Computed values

| Compound | System | Theory | Remark | Log10 of the rate constant in cm³ molecule⁻¹ s⁻¹ (100 °C, high-pressure limit) | Log10 of the rate constant in cm³ molecule⁻¹ s⁻¹ (200 °C, high-pressure limit) | Log10 of the rate constant in cm³ molecule⁻¹ s⁻¹ (300 °C, high-pressure limit) | Log10 of the rate constant in cm³ molecule⁻¹ s⁻¹ (400 °C, high-pressure limit) |
|---|---|---|---|---|---|---|---|
| gas-phase formation of WHF5 and SiHCl2F from WF6 and SiH2Cl2 via ligand exchange | - | transition-state theory with Eckart tunneling on CCSD(T)//ωB97X-D3(BJ) | not checked against measurements; its basis overbinds saddles with such heavy atoms, so the barrier is probably too low | -29.1 | -26.1 | -24.1 | -22.6 |
| gas-phase ligand exchange SiH(N(CH3)2)3 + AlH3 → SiH2(N(CH3)2)2 + AlH2(N(CH3)2) | - | transition-state theory with Eckart tunneling on ωB97M-V//ωB97X-D3(BJ) | not checked against measurements; overstated, as the saddle lies below the reactants | -9.4 | -9.8 | -10.6 | -11.1 |
| BCl3 + SiHCl3 → BCl2SiCl3 + HCl (silylation, gas phase) | - | transition-state theory with Eckart tunneling on r2SCAN-D4//ωB97X-D3(BJ) | not checked against measurements | -38.2 | -33.2 | -29.9 | -27.5 |
| the gas-phase ligand exchange Nb(CH3)3Cl2 + AlH3 → NbH(CH3)2Cl2 + AlH2(CH3) | - | transition-state theory with Eckart tunneling on CCSD(T)//ωB97X-D3(BJ) | not checked against measurements; overstated, as the saddle lies below the reactants; its basis overbinds saddles with such heavy atoms, so the barrier is probably too low | -9.4 | -9.4 | -9.6 | -10.0 |
| gas-phase reaction MoOF4 + Si(OH)(CH3)(OSiH3)2 → MoO(OSi(CH3)(OSiH3)2)F3 + HF | second reactant: a molecular model of a silanol beside a methyl; surface modeled: a low-k organosilicate | transition-state theory with Eckart tunneling on ωB97M-V//ωB97X-D3(BJ) (ωB97X-V for some structures) | not checked against measurements | -16.5 | -16.4 | -16.3 | -16.2 |
| protonolysis reaction MoO2Cl2(g) + H2O2(g) → MoO2(OOH)Cl(g) + HCl(g) | - | transition-state theory with Eckart tunneling on ωB97M-V//ωB97X-D3(BJ) | this method missed its lab check on rates | -21.0 | -19.6 | -18.7 | -18.0 |
| gas-phase ligand exchange Cu(iPr-amd) + SiH3N(CH3)2 → Cu(N(CH3)2) + SiH3N(C(CH3)(NCH(CH3)2))(CH(CH3)2) | iPr-amd: N,N'-diisopropylacetamidinate | transition-state theory with Eckart tunneling on ωB97M-V//ωB97X-D3(BJ) | not checked against measurements; in ωB97M-V at 300 °C it's limited by the products' separation, so only an upper bound; overstated, as the saddle lies below the reactants | -21.9 | -19.3 | -17.6 | -16.4 |
| the gas-phase protolysis Ir(MeCp)(cod) + HCl → Ir(cod)Cl + MeCpH | MeCpH: 1-methylcyclopentadiene, cod: 1,5-cyclooctadiene | transition-state theory with Eckart tunneling on r2SCAN-D4//ωB97X-D3(BJ) | the same calculation in ωB97M-V missed its lab check on rates | -24.8 | -22.5 | -20.9 | -19.8 |